First-principles data

ZrAgGa$_{2}$ (P4/mmm, #123) | HSE06 | elastic constant C33 175.7 GPa | elastic constant C44 65.39 GPa | Poisson's ratio (Hill average) 0.278 | longitudinal speed of sound in a polycrystal 4.831 km/s | transverse speed of sound in a polycrystal 2.677 km/s | elastic Debye temperature 341.1 K
Ge$_{2}$SSe (I$\bar{4}$2d, #122) | r²SCAN+rVV10 | density of states within about 0.2 eV of the Fermi level 0.350 states/eV per atom